Ca-Y-Al compound Ca₂YAl₉ (space group R3̄m, #166) by DFT-r2SCAN => a 5.574 Å, cell parameter along the c axis 26.62 Å
Pd-Ni compound PdNi₅ (space group P3̄m1, #164), (101̄0) slab, 4.4 Å film by r2SCAN+rVV10 => calculated band gap 0.00 eV
CaLaPd₄Ge₂ (calcium lanthanum palladium germanide) (space group P6̄m2, #187), Al replacing Ge, 1 in 8 by MACE-MPA-0 (machine-learned potential) => substitution energy E_sub -0.32 eV
Y₂TiInN (yttrium titanium indium nitride) (space group P4/mmm, #123), vanadium replacing Ti, 16.7% V by DFT-PBEsol => average DOS within approximately ±0.4 eV of the Fermi level 0.657 states/eV per atom, electron spin polarization in an energy window around EF 8.14 %, total spin moment per cell 7.146 μB, largest local spin magnetic moment μ_spin 1.289 μB
SrAuP (strontium gold phosphide) (space group P2₁3, #198), (001) slab, 9.8 Å film by DFT-PBEsol => electron affinity 3.59 eV
Mo₂VO₆ (molybdenum vanadium oxide) (space group P4₂/mnm, #136) by SevenNet-l3i5 (machine-learned potential) (remark: doubtful: it relaxed to a cell whose proportions differ from the given one's by over 8%) => lowest zone-centre optic mode frequency (negative when imaginary) -177.6 cm^-1
KLiCd₃O₄ (potassium lithium cadmium oxide) (space group Cm, #8), N replacing O (site 1 of 4), 1 in 12 by DD-RSH-CAM => calculated largest energy gap near the Fermi level 2.633 eV, calculated energy gap between occupied and unoccupied states 2.633 eV, total spin moment per cell 1 μB, largest local spin magnetic moment μ_spin 0.802 μB
Li₅CuO₄ (lithium copper oxide) (space group P1̄, #2), (100) slab, 13.2 Å film by DFT-PBEsol => electron affinity 3.29 eV
NiAlS2 (space group I-42d), (110) surface, 5.5 Å film by DFT-HSE06 => largest local spin magnetic moment μ_spin 0.976 μB
double perovskite Cs₂NaYbCl₆, Sr replacing Na, 1 in 4 by MACE-MPA-0 (machine-learned potential) => substitution energy E_sub -5.05 eV
Zr-Co compound Zr₄Co (space group Ibam, #72), (010) slab, 6.3 Å film by DFT-HSE06 => work function Φ 3.65 eV
HfSnTe₄ (hafnium tin telluride) (space group P3m1, #156), Pb replacing Sn, 1 in 4 by PET-MAD-S 1.6 (machine-learned potential) (remark: doubtful: it includes the strain energy of another functional's geometry) => substitution energy E_sub 0.37 eV
Ca8Mg2In (space group Imm2), (010) surface, 8.8 Å film by HSE03 (remark: doubtful: it includes the strain energy of another functional's geometry) => surface formation energy 0.50 J m-2
BaNbRhO₆ (barium niobium rhodium oxide) (space group P312, #149) by DFT-HSE06 => net magnetization 0.22 μB per atom
FeCoSi (space group Pnma), (010) surface, 3.7 Å film by DFT-r2SCAN => net magnetization 1.38 μB per atom
Mg₃N₂ (magnesium nitride) (space group R3̄c, #167), (112̄0) slab, 8.1 Å film by DFT-PBEsol => electron affinity 2.55 eV